{"formula": "BiPtS", "sg": "P213, #198", "xc": "r²SCAN", "bare conduction-electron plasma energy Ep [eV]": 2.94, "energy of the lowest plasmon mode [eV]": 18.59, "percentage of solar radiation absorbed by an opaque slab [%]": 51, "light transmittance τv of a 10 nm layer [%]": 27, "interband ε2 averaged over 800–2500 nm": 25}
{"formula": "Mg6Rh5Au", "sg": "Cmmm", "xc": "r²SCAN", "bare conduction-electron plasma energy Ep [eV]": 5.37, "minimum unscreened plasma energy over polarizations [eV]": 4.97, "energy of the lowest plasmon mode [eV]": 15.03, "−ε′/ε″ (633 nm)": 0.58, "percentage of solar radiation absorbed by an opaque slab [%]": 34, "light transmittance τv of a 10 nm layer [%]": 31}
{"formula": "MgCuAg2", "sg": "Fm-3m", "xc": "r²SCAN", "bare conduction-electron plasma energy Ep [eV]": 8.97, "energy of the lowest plasmon mode [eV]": 7.81, "−ε′/ε″ (633 nm)": 11, "percentage of solar radiation absorbed by an opaque slab [%]": 12, "light transmittance τv of a 10 nm layer [%]": 61, "interband ε2 averaged over 800–2500 nm": 6.0}
{"formula": "RuRh2", "sg": "I4/mmm, #139", "xc": "r²SCAN", "bare conduction-electron plasma energy Ep [eV]": 8.46, "minimum unscreened plasma energy over polarizations [eV]": 7.14, "energy of the lowest plasmon mode [eV]": 9.48, "−ε′/ε″ (633 nm)": 0.87, "percentage of solar radiation absorbed by an opaque slab [%]": 18, "light transmittance τv of a 10 nm layer [%]": 8}
{"formula": "Sr2AgAu3Sn4", "sg": "P-4m2, #115", "xc": "r²SCAN", "bare conduction-electron plasma energy Ep [eV]": 5.16, "minimum unscreened plasma energy over polarizations [eV]": 4.66, "energy of the lowest plasmon mode [eV]": 11.85, "−ε′/ε″ (633 nm)": 0.37, "percentage of solar radiation absorbed by an opaque slab [%]": 38, "light transmittance τv of a 10 nm layer [%]": 38}
{"formula": "TaAl28", "sg": "I-43m, #217", "xc": "r²SCAN", "bare conduction-electron plasma energy Ep [eV]": 4.79, "energy of the lowest plasmon mode [eV]": 16.23, "−ε′/ε″ (633 nm)": 1.6, "percentage of solar radiation absorbed by an opaque slab [%]": 13, "light transmittance τv of a 10 nm layer [%]": 7, "interband ε2 averaged over 800–2500 nm": 157}
{"formula": "YMg2Ru", "sg": "Cmcm, #63", "xc": "r²SCAN", "bare conduction-electron plasma energy Ep [eV]": 3.90, "minimum unscreened plasma energy over polarizations [eV]": 3.65, "energy of the lowest plasmon mode [eV]": 13.36, "−ε′/ε″ (633 nm)": 0.11, "percentage of solar radiation absorbed by an opaque slab [%]": 40, "light transmittance τv of a 10 nm layer [%]": 25}
{"formula": "La6CuAl", "sg": "I4/mmm", "xc": "r²SCAN", "bare conduction-electron plasma energy Ep [eV]": 2.53, "minimum unscreened plasma energy over polarizations [eV]": 1.97, "energy of the lowest plasmon mode [eV]": 10.92, "−ε′/ε″ (633 nm)": 0.39, "percentage of solar radiation absorbed by an opaque slab [%]": 36, "light transmittance τv of a 10 nm layer [%]": 22}